{"compound": "clean TiN(100) surface", "system": "reaction [C4H9S]* + Ru(EtCp)(NC4H4) → EtCp* + [C4H9S]Ru(NC4H4) (Ru(EtCp)(NC4H4) = (ethylcyclopentadienyl)(pyrrolyl)ruthenium) at a full inhibitor layer of butanethiol (bound by BuSH → C4H9S* + ½ H2; 5.6 per nm²), less one molecule per cell,, surface cell area 1.78 nm², p = 10 Pa", "method": "transition-state theory on optB88-vdW//r2SCAN+rVV10", "remark": "not checked against measurements; from a constrained structure, not a true saddle; its electronic state is in doubt; the reference layer relaxed to a lower form; with estimated vibrations", "lg(k/s⁻¹) for the reaction starting from the adsorbed state, 250 °C": -29.7}
{"compound": "non-crystalline RuO₂ skin on Ru(0001) carrying 3.8 OH groups per nm² (native oxide of ruthenium, modelled)", "system": "reaction C2H3O2* → C2H3O* + O* at a full inhibitor layer of acetic acid (bound by AcOH + OH* → C2H3O2* + H2O; 3.8 per nm²), 1.57 nm² periodic slab model", "method": "rev-vdW-DF2//r2SCAN+rVV10", "remark": "r2SCAN+rVV10 missed its lab check on layers' densities and losses; a lower path may exist; its electronic state is in doubt; one patch of a glass that a learned potential made", "activation barrier [eV]": 1.95}